Simulation summary

crystal & space group & method & N(E) within ~0.2 eV of E$_{F}$ [states/eV per atom] \\
\hline
Al$_{2}$Au$_{3}$ & No. 139 & DFT-LDA & 0.261 \\